Simulation summary

rhodium indium selenide (Rh$_4$InSe$_8$) [#216], (001) slab, 10.5 Å slab | r²SCAN+D3(BJ)-ATM | work function: 5.41 eV
beryllium boride (Be$_4$B) [#129], (100) slab, 10.0 Å slab | HISS (remark: doubtful: it includes the strain energy of another functional's geometry) | γ$_{surf}$: 2.21 J m⁻²
Ca-Ni-Ga compound CaNi$_2$Ga$_2$ [#139], (100) slab, 4.1 Å slab | DFT-HSE06 | calculated E$_{gap}$: 0.00 eV
Y$_4$Ge$_2$N [#139] | DFT-PBEsol | lowest optical-branch frequency at the BZ center (negative for an imaginary mode): 96.09 cm⁻¹
HfTaB4 [P6/mmm], Sc substituting for Hf, 1 in 4 | BEEF-vdW | DOS within ~0.4 eV of E$_F$: 0.212 states/eV per atom
Hf-Au-Ag compound HfAuAg [#129], (100) slab, 10.3 Å slab | rev-vdW-DF2 (remark: doubtful: it includes the strain energy of another functional's geometry) | γ$_{surf}$: 1.76 J m⁻²
Cu-Zn compound CuZn [#166], Zn-site Na (NaZn), +1.5% (111) epitaxial strain, dopant fraction 1/16 | PET-MAD-S 1.6 (machine-learned potential) | substitution energy: 1.37 eV
AlGeTe$_3$, Ge-site Bi (BiGe) in a sheet, sublattice concentration 1/4 | DFT-HSE06 | DOS within ~0.4 eV of E$_F$: 0.332 states/eV per atom